First-principles data

Crystal	Space group	System	Functional	Remark	Surface energy per unit area [J m-2]
PtSn2Zn(11-20) slab	P-3m1	4.4 Å film	PET-MAD-S 1.6 (machine-learned potential)	-	0.82
L1₁-ordered CuPt(11-20) slab	-	4.1 Å film	MACE-MPA-0 (machine-learned potential)	-	1.85
HfNTi(100) slab	Cmmm	3.5 Å film	GGA-PBEsol	-	2.29
Cd2FN(11-20) slab	R-3m	6.9 Å film	GGA-PBEsol	-	0.98
AgAlNi(110) slab	I4mm	6.4 Å film	GGA-PBE	-	1.18
AuCd(11-20) slab	R-3m	10.5 Å film	optB88-vdW	doubtful: it includes the strain energy of another functional's geometry	0.80
ordered Ge0.5Si0.5O2(001) slab	P21	14.0 Å film	RPBE	doubtful: it includes the strain energy of another functional's geometry	1.32
zinc monoarsenide (ZnAs)	Pbca	(001) facet, 3.8 Å film	PET-OMat-S (machine-learned potential)	-	0.40